First-principles data

Compound & Symmetry & Case & Theory & Result \\
\hline
ScAl & Pm-3m, No. 221 & Li diffusion by exchange with a vacancy, on the Sc sublattice, in a pair with one Sc vacancy & DFT-r2SCAN & QTAIM charge of Li in the ground-state configuration 0.84 e; magnetic moment of the lithium atom in the minimum-energy configuration 0 μ_B; ground-state relaxation volume -17.0 Å^3; shortest Li–Al interatomic distance in the most stable configuration 2.74 Å; shortest Li–Sc interatomic distance in the most stable configuration 3.31 Å \\
molybdenum hemicarbide (Mo2C) & Pbcn, No. 60 & Li diffusion by exchange with a vacancy, replacing molybdenum, paired with a molybdenum vacancy, with a < c < b & DFT-r2SCAN & Q_B(Li, TS) from Bader charge analysis 0.86 e; local magnetic moment on Li in the transition state 0 μ_B; saddle-point relaxation volume -3.4 Å^3; nearest lithium-carbon distance at the transition state 2.09 Å \\
hafnium diboride (HfB2) & P6/mmm, No. 191 & Li_Hf center & DFT-r2SCAN & Li Bader charge 0.88 e; magnetic moment on the Li atom 0 μ_B; Ω_rel -2.3 Å^3; minimum Li-B distance 2.48 Å; minimum Li-Hf distance 3.11 Å \\
titanium diboride (TiB2) & P6/mmm, No. 191 & Li_i center & DFT-r2SCAN & Li Bader charge 0.75 e; magnetic moment on the Li atom 0 μ_B; Ω_rel 8.7 Å^3; minimum Li-B distance 1.83 Å; minimum Li-Ti distance 1.97 Å \\